* CaTi2Pd9 (space group P4/mmm): r²SCAN DOS at E_F 0.45 per eV per atom
* CuInTiSe2S (space group Cmcm): r²SCAN DOS at E_F 0.053 per eV per atom
* V2RhIr5 (space group Amm2): r²SCAN DOS at E_F 0.38 per eV per atom
* Mg2Pd9Zn (space group P4/mmm): r²SCAN DOS at E_F 0.94 per eV per atom